First-principles data

HCHO dissociation into HCO and H on Ni₂Al₃(101̄1)
functional: non-spin-polarized r2SCAN+rVV10//rev-vdW-DF2 in VASP
remark: the same calculation in rev-vdW-DF2 missed its lab check; these minima needn't be the lowest
forward activation energy from the local minimum immediately preceding the transition state: 0.748 eV
transition-state energy relative to the local minimum just after it on the reaction path: 0.075 eV